DFT results

compound; space group; case; method; ionization energy [eV]
caesium germanium iodide (CsGeI3); R3m; (11-20) face; r2SCAN; 5.6
RuSb2O6 (2 1 1) surface; P4_2/mnm; -; r2SCAN; 5.4
BiPaHfO6 (1 0 0) surface; C2/m; -; r2SCAN; 6.5
cesium monosilicide (CsSi); I4_1/acd; (1 1 2) face; r2SCAN; 1.9
LiCdBi; P63mc; (10-10) surface; r²SCAN+D4; 3.8
Be2O(NO3)2; Pa-3; (100) surface; r2SCAN; 7.1
pyrite-type germanium oxide (1 1 1) surface; -; -; r2SCAN; 8.3
Ca8Ti7SiO24; P-1; (-113) surface; r2SCAN; 6.5